{"formula": "single C atom inserted into amorphous Ta4N5", "case": "average over structural realizations", "xc": "r2SCAN", "remark": "not checked against measurements; the glass itself settled at a site, which makes this unsure; a learned potential made the glass", "zero-point correction to the activation energy of diffusion [eV]": -0.02}
{"formula": "single N atom inserted into amorphous Ta36Si14N50", "case": "average over structural realizations", "xc": "r2SCAN", "remark": "not checked against measurements; the glass itself settled at a site, which makes this unsure; a saddle's energy may be too low, if the glass itself settled; a cell of the glass isn't fully settled; exchange with the host's own atoms wasn't searched, and may be easier; a learned potential made the glass", "zero-point correction to the activation energy of diffusion [eV]": -0.04}
{"formula": "single O atom inserted into amorphous TiN", "case": "average over structural realizations", "xc": "r2SCAN", "remark": "not checked against measurements; a most stable site has a host atom moved to another place, and a lower one may have been missed; leaves out a cell with no converged saddle; a learned potential made the glass", "zero-point correction to the activation energy of diffusion [eV]": 0.01}
{"formula": "single C atom inserted into amorphous TiSi", "case": "average over structural realizations", "xc": "r2SCAN", "remark": "not checked against measurements; a learned potential made the glass", "zero-point correction to the activation energy of diffusion [eV]": -0.03}